First-principles data

| formula | space group | case | method | result |
|---|---|---|---|---|
| Ca2Ir2Al3 (100) | C2/m | film thickness 9.4 Å | r²SCAN+rVV10 | E_surf 1.56 J/m² |
| LiGeBiTe3 | P3m1 | - | DFT (LDA) | average electron effective mass 0.23 mₑ |
| Na2TiO3 | - | (001) film, about 8 Å thick, with K for the outermost Na | DFT-PBEsol | calculated minimum vertical band gap 3.231 eV |
| Sc4SnBiN2 | P-6m2 | neutral antisite bismuth on the tin sublattice, 32-atom simulation cell | hybrid DFT (HSE06) | DOS within ~0.4 eV of EF 0.397 states/eV per atom |